DFT results

Formula; Space group; Theory; Result
Sc₂Lu₂S₃O₄; Amm2; DFT (r2SCAN); "direction-averaged hole mass mh (harmonic mean) 0.765 m_0; frequency of the highest optical mode at Γ in the computed cell 575.9 cm-1; enthalpy of mixing ΔH_mix from the Amm2 end members Lu₄S₃O₄ and Sc₄S₃O₄ -1.531 meV/atom"
Al₃RhS₆; R3̄; DFT (LDA); "direction-averaged hole mass mh (harmonic mean) 2.254 m_0; isotropic shear modulus μ (Hill approximation) 53.00 GPa; Young's modulus (Voigt–Reuss–Hill average) 131.9 GPa; C11 172.9 GPa; C12 46.76 GPa"